Computed values

compound; space group; system; theory; remark; result
amorphous Ga-Zn oxide (Ga:Zn = 2:1); -; "Ga atom (bonded to 5 O; 3.97 Å from the defect) at an O vacancy holding two H (charge 0; as two H on metals; the missing O was bonded to 2 Ga and 1 Zn; nearest metals Ga at 1.7 Å, Ga at 1.9 Å, Zn at 2.0 Å, Zn at 3.0 Å and Ga at 3.1 Å)"; LAK on r²SCAN geometries; "such values missed their lab check; a learned potential made the glass"; gallium-71 quadrupolar coupling C_Q 15.2 MHz
β-Si3N4; P63/m; Cd on Si's site, charge 0, spin 1, about Cs symmetry, nucleus: Si with 4 N at 1.72 to 1.73 Å, 1.73 Å from the atom with the most spin; HSE06; the isotropic part lacks core polarization; "isotropic hyperfine interaction with the ²⁹Si nucleus 14.3 MHz; anisotropic ²⁹Si hyperfine constant b (A∥ = a + 2b) -0.16 MHz"
single Nb adatom on bare CoSi2(111), ending in a Si-Co-Si trilayer; -; -; rev-vdW-DF2; the same calculation in r2SCAN+rVV10 missed its lab check on metal adatoms; adatom binding energy relative to the free atom (negative = bound) -7.623 eV
amorphous In-Ga-Zn-O (In:Ga:Zn = 1:4:1); -; "O atom (bonded to 1 In and 2 Ga; 3.80 Å from the defect) at an O vacancy holding one H (charge +1; as H on metal; the missing O was bonded to 1 In, 1 Ga and 1 Zn; nearest metals Ga at 1.9 Å, In at 2.1 Å, Zn at 2.2 Å, Ga at 3.5 Å and Zn at 3.6 Å)"; r²SCAN; "not checked against measurements; a learned potential made the glass; without the cell's charged background, about 0.2 eV higher per unit of positive charge; with the core hole its sign may differ"; "initial-state O 1s core-level binding energy shift relative to the O average in the defect-free film 0.07 eV; O 1s binding energy shift in the initial-state approximation, relative to the same atom without the defect 0.04 eV"